crystal  system  theory  remark  zinc 2p core-level binding energy minus its mean value in the film without defects [eV]
amorphous InGaZnO4 of low density (5.53 g/cm³)  Zn atom (neighbours O at 1.93, 1.98, 2.06 and 2.13 Å; nearest metal Zn at 2.80 Å; 3.3 Å from the defect) at interstitial H (charge +1; as a hydroxyl; nearest metals In at 2.5 Å, Zn at 2.6 Å, Zn at 2.8 Å, Ga at 2.9 Å and Zn at 3.2 Å)  r2SCAN ΔSCF  not checked against measurements; a learned potential made the glass; without the cell's charged background, about 0.2 eV higher per unit of positive charge  0.64